Calculated properties

- triclinic BiWO₄ (P-1): r2SCAN+U enthalpy of formation -1.82 eV atom⁻¹
- monoclinic Ge₃Se₇ (Cc): r2SCAN+rVV10 net magnetic moment μ 0.00 μ_B/atom
- monoclinic InAl₂As₃ (Cc): r2SCAN+rVV10 average volume per atom 24.3 Å³ per atom
- SrC2 (C2/m): PBEsol net magnetic moment μ 0.00 μ_B/atom
- rhombohedral MgNi₃Fe₅Cr₃O₁₆ (R3m): r2SCAN largest atom-resolved magnetic moment 3.71 Bohr magnetons, saturation magnetization 0.00 T, magnetic energy difference ΔE = E_other − EFM (lowest-energy other order) -218 meV per magnetic atom
- orthorhombic FeAlSi (Cmce): r2SCAN bulk modulus 119 GPa
- Mg2Ru2O7 (I4122): r2SCAN enthalpy of formation -1.68 eV atom⁻¹
- orthorhombic ZrO(CO₃) (Pnma): r2SCAN+rVV10 ρ_calc 3.53 g/cm3, formation energy ΔEcp relative to the most competing phases 126 meV atom⁻¹, E_coh per atom 6.65 eV atom⁻¹
- monoclinic In₂BiSb (P2/m), (001) surface: r2SCAN+rVV10 work function φ 4.43 eV
- antiperovskite MgCo₃C, (111) surface: r2SCAN surface formation energy 2.18 J/m²
- tetragonal Sr₃Ca₂O₅ (P4/nmm): r2SCAN enthalpy of formation -3.04 eV atom⁻¹
- orthorhombic K₆Ag₆BrF₂₃ (Fmm2): HSE06 calculated direct gap Eg^dir 2.17 eV, calculated Eg^SOC 2.15 eV
- trigonal BaGeIrO₆ (P-31c), (11-24) surface: r2SCAN surface formation energy 0.62 J/m²
- hexagonal FeZnP₂ (P6₃/mmc): r2SCAN ρ_calc 5.04 g/cm3, formation energy ΔEcp relative to the most competing phases 288 meV atom⁻¹, E_coh per atom 3.31 eV atom⁻¹, DOS(EF) 0.33 per eV per atom
- orthorhombic Cr₃BO₆ (Pnma): r2SCAN (remark: the magnetic order is undecided) largest atom-resolved magnetic moment 2.31 Bohr magnetons, saturation magnetization 0.00 T, magnetic energy difference ΔE = E_other − EFM (lowest-energy other order) -36 meV per magnetic atom
- orthorhombic MgBO₂F (Cmc2₁): G₀W₀@r2SCAN offset of the lowest direct bandgap above the fundamental bandgap in one-shot GW before excitonic corrections 0.01 eV
- tetragonal Hg₂GeBi₄ (P-42m): r2SCAN+rVV10 enthalpy of formation 0.21 eV atom⁻¹
- tetragonal Mn₂PdAu (I4/mmm): r2SCAN shear modulus of elasticity 41 GPa, modulus of elasticity in tension 111 GPa
- orthorhombic BaAg₄O₃ (Pbcn): r2SCAN net magnetic moment μ 0.00 μ_B/atom
- hexagonal AlO(NO₃) (P6₃/m), (10-10) surface: r2SCAN surface formation energy 0.34 J/m²
- TiWN2 (Imm2): r2SCAN average volume per atom 9.8 Å³ per atom
- Li2NbO3 (R-3c): r2SCAN enthalpy of formation -2.44 eV atom⁻¹
- orthorhombic CoGaSb₂ (Cmce): r2SCAN+rVV10 enthalpy of formation 0.07 eV atom⁻¹
- tetragonal SrTh₂H₆ (P4/nmm), (001) surface: r2SCAN work function φ 1.84 eV